compound, space group, system, functional, result
kesterite copper zinc tin sulphide, -, single point on the r2SCAN geometry, "G0W0@r2SCAN, plus r2SCAN's shift by spin-orbit coupling", calculated band-gap energy 1.17 eV
I4122 CdAs2(100) on F-43m ZnSe(111)A, -, -, r2SCAN+rVV10 with HSE06 band edges, VBO (CdAs₂ − ZnSe) 1.03 eV; CBO (CdAs₂ − ZnSe) -0.40 eV
Ba₂CaBi₂, Cmc2₁, CB electrons, HSE06 with spin–orbit coupling, absolute Seebeck coefficient S(T = 600 K) at doping level N = 1e+18 cm⁻³ -479 uV/K; absolute Seebeck coefficient S(T = 600 K) at doping level N = 1e+19 cm⁻³ -286 uV/K; absolute Seebeck coefficient S(T = 600 K) at doping level N = 1e+20 cm⁻³ -125 uV/K; absolute Seebeck coefficient S(T = 600 K) at doping level N = 1e+21 cm⁻³ -61 uV/K
Fe₂Ni₂Pd₃, C2/m, -, r2SCAN with spin–orbit coupling, Fe orbital magnetic moment (spin quantization axis along b) 0.061 μ_B; orbital moment μL of Fe for spins parallel to [−0.93 0 1] 0.061 μ_B; orbital moment μL of Ni for spins parallel to [−0.93 0 1] 0.061 μ_B